DFT results

When the Pb jump along Si(+1)-Si(+1)-O at the SiO₂/Si(110) interface strained by +3.0% (model D, entry 51: 2.46 Å Si-Si bond, 149° Si-O-Si angle) is calculated with PET-MAD (a learned potential), the reaction energy of the hop is -0.418 eV and the migration barrier is 0.321 eV.

We ran PET-MAD (a learned potential, unrelaxed) on S replacing Ge at site 1 of an amorphous Ti₀.₅₀(Si,Ge)0.50 film in contact with Si₀.₅Ge₀.₅ (sample 16, coordination: 3 Ti, 1 Ge, 1 Si) and found that its E_seg (bulk → site) is -2.34 eV.

When silicon contacted by amorphous Ni₀.₅₀Si₀.₅₀ (sample 1) with B in place of Si at site 2 of plane 2 (4 neighboring Si atoms) is calculated with r²SCAN (VASP, relaxed), the E_seg (bulk → site) is -0.219 eV, the shift in the Schottky barrier for electrons is 0.191 eV and the volume increase due to the dopant is -8.94 Å³.

We ran a tunnelling model on HSE06+SOC on P for Si in plane 3 (site 1, with 1 Ge and 3 Si as neighbours) at a contact of amorphous Ti0.50(Si,Ge)0.50 on Si0.5Ge0.5, wide sample 10 and found that its log10(ρc [Ω·cm²]) is -9.03.

When Tl hopping along O-Si⁴⁺-O at a Si(001)/SiO2 interface, model A (around 5: Si-O-Si 131° and 146°) is calculated with PET-MAD (a learned potential), the reaction energy of the hop is 0.287 eV and the migration barrier is 0.356 eV.

We ran r²SCAN (VASP, on a learned potential's structure, spin orbit: False) on the Ge diffusion step along the Si¹⁺–Se–Si⁴⁺ linkage (Se-for-O substitution) at the interface between Si(110) and SiO₂ (model A, +4.0% strain, crossing site 28, Si–O–Si angle of 150°) and found that its reaction energy of the hop is -0.0989 eV and its migration barrier is 0.698 eV.

We ran r²SCAN (VASP, relaxed) on the Sn_Si point defect in layer 1 of Si₀.₅Ge₀.₅/a-Ti₀.₆₂(Si,Ge)0.38 interface sample 3 (site 1, coordination environment: 3 Ti, 2 Ge, 1 Si) and found that its E_seg (bulk → site) is -0.376 eV, its shift in the Schottky barrier for electrons is -0.0632 eV and its volume increase due to the dopant is 8.09 Å³.

We ran PET-MAD (a learned potential, unrelaxed) on Ga for Si in the film (site 2, with 2 Ti, 3 Ge and 1 Si as neighbours) at a contact of amorphous Ti0.33(Si,Ge)0.67 on Si0.5Ge0.5, sample 3 and found that its E_seg (bulk → site) is -0.184 eV.

When a Σ = 7 (123) boundary in W with B inserted into interstice 1 is calculated with r²SCAN (our DFT code, relaxing), the segregation energy per defect is -3.42 eV, the grain boundary energy is -0.36 J/m2 and the excess volume is 0.501 Å.

We ran LDA (SIESTA, on a learned potential's structure, single-ζ) on the Ir Σ13(510) GB (structure 2) with one Cl interstitial at site 1 and another Cl substituted for Ir at the loose site and found that its grain boundary specific resistivity is 0.7031 fΩ m².

When the insertion of P(PH₂) into the H₃Si–SiH₃ bond is calculated with CCSD(T) at the basis limit, the energy barrier of the insertion reaction is 36.21 kJ/mol, the ΔE of reaction is -242.69 kJ/mol and the ET − ES of the attacking species is 12.80 kJ/mol.

We ran the mean of r²SCAN and BEEF-vdW on oxygen on Sc(0001) at -2% strain and found that its O adatom adsorption energy (1/4 ML) is -6.39 eV, its E_ads(O) from 1/4 to 1/2 ML is -6.39 eV, its differential O chemisorption energy (1/2 → 1 ML) is -6.41 eV, its change in surface work function upon adsorption of 1/4 ML is 0.04 eV, its wavenumber of the perpendicular mode of adsorbed O at 1/4 ML is 312 cm-1 and its surface–subsurface layer swap energy with adsorbed O is 0.00 eV atom⁻¹.